DFT results

Compound; Space group; Method; Result
BaYNaSe3; Cmcm; evGW0@r2SCAN; computed lowest direct band-gap energy E_dir 3.163 eV
Zr6FeBi2; P-62m; r2SCAN+rVV10; electronic density of states near the Fermi level (within about 0.2 eV) 0.921 states/eV per atom